First-principles data

optPBE-vdW run on Ta2VCr in P4/mmm finished: density of states N(E) averaged over approximately E_F ± 0.4 eV = 1.409 states/eV per atom, V3Cr–Ta3Cr mixing energy (P4/mmm endmembers as reference) = -0.407 meV/atom
HSE run on LaPdNiSb2 in P4/nmm, no. 129, neutral Vac_{Pd}, 30-atom supercell finished: density of states N(E) averaged over approximately E_F ± 0.4 eV = 0.344 states/eV per atom
HSE run on titanium trialuminide in I4/mmm, no. 139, Pt_{Al} (site 4 of 5), Pt doping level: 8.33% finished: density of states N(E) averaged over approximately E_F ± 0.4 eV = 0.377 states/eV per atom
GGA-PBEsol run on Sn2Ge5 in P-1, no. 2, Si_{Ge} (site 2 of 5), 1-in-20 replacement finished: density of states N(E) averaged over approximately E_F ± 0.4 eV = 0.089 states/eV per atom
AM05 run on BaCaMgAu2 in I-4m2, no. 119, Cd_{Mg}, 1-in-5 replacement finished: density of states N(E) averaged over approximately E_F ± 0.4 eV = 0.620 states/eV per atom
mBEEF run on ScVFe4 in F-43m, no. 216 (remark: doubtful) finished: density of states N(E) averaged over approximately E_F ± 0.4 eV = 0.768 states/eV per atom, electron spin polarization in an energy window around E_F = -44.42 %, max. atomic spin moment m_s = 2.497 Bohr magnetons
HSE run on ordered Ba0.5Sr0.5Al2 in F-43m, no. 216, neutral Vac_{Al}, 24-atom supercell finished: density of states N(E) averaged over approximately E_F ± 0.4 eV = 0.436 states/eV per atom
BEEF-vdW run on HfTi4MoN6 in C2/m, no. 12 finished: density of states N(E) averaged over approximately E_F ± 0.4 eV = 0.424 states/eV per atom
HSE run on Sc4TiN4 in I4/m, no. 87, Zr_{Sc}, 1-in-16 replacement finished: density of states N(E) averaged over approximately E_F ± 0.4 eV = 0.363 states/eV per atom
GGA-PBEsol run on SrRuO3 in I4/mcm, Lu substituting for Ru, 1 in 8 finished: density of states N(E) averaged over approximately E_F ± 0.4 eV = 0.502 states/eV per atom, electron spin polarization in an energy window around E_F = -8.37 %, total spin magnetic moment of the cell = 9.921 Bohr magnetons, max. atomic spin moment m_s = 1.260 Bohr magnetons
r²SCAN run on Mg3Y3PdAuCu in P3, no. 143, neutral Y_{i}, 27-atom supercell (remark: doubtful: a label or description may not fit the structure that was computed) finished: density of states N(E) averaged over approximately E_F ± 0.4 eV = 0.648 states/eV per atom
GGA-PBEsol run on Pt2Te3 in R-3m, no. 166 finished: density of states N(E) averaged over approximately E_F ± 0.4 eV = 0.316 states/eV per atom
r2SCAN-L run on Yb9Si14Ge in R3, no. 146 finished: density of states N(E) averaged over approximately E_F ± 0.4 eV = 0.363 states/eV per atom
HSE run on Sc2AuAl3 in R-3m, no. 166 finished: density of states N(E) averaged over approximately E_F ± 0.4 eV = 0.561 states/eV per atom
LDA run on Zr5CoPb3 in P6_3/mcm, no. 193, Al_{Co}, 1-in-4 replacement finished: density of states N(E) averaged over approximately E_F ± 0.4 eV = 0.848 states/eV per atom
GGA-PBEsol run on Sr3Cr2O8 in C2 finished: density of states N(E) averaged over approximately E_F ± 0.4 eV = 0.382 states/eV per atom, electron spin polarization in an energy window around E_F = 97.91 %, Hill-averaged shear modulus G_H = 37.64 GPa, Hill-averaged Young's modulus = 99.09 GPa, max. atomic spin moment m_s = 0.766 Bohr magnetons, Hill-averaged Poisson ratio = 0.316